When EtOH adsorbed on α-cristobalite SiO2(101) with 4.9 Cl per nm² (molecular adsorption, coverage 0.61 nm⁻²) is calculated with r²SCAN+rVV10, the smallest interatomic distance between non-bonded adsorbate O and surface Si atoms is 3.05 angstrom.